Simulation summary

| crystal | symmetry | system | theory | remark | result |
|---|---|---|---|---|---|
| MgIn2Ga9 | P4/mmm | - | LDA | - | electronic density of states near the Fermi level (within about 0.4 eV) 0.375 states/eV per atom |
| InAlAsSb | Pmmn | (100) surface, 7.5 Å film | r²SCAN | doubtful: it includes the strain energy of another functional's geometry | surface energy per unit area 0.32 J/m² |
| Hf4Se5Te3 | Pm | neutral Hf vacancy (next to 3 Se and 3 Te), 24-atom cell, from the pure elements | PET-OMat-S+D3(BJ) (machine-learned potential) | - | formation energy E_f 5.34 eV |
| AgY2Ge2 | #127 | - | HISS | - | electronic density of states near the Fermi level (within about 0.4 eV) 0.325 states/eV per atom |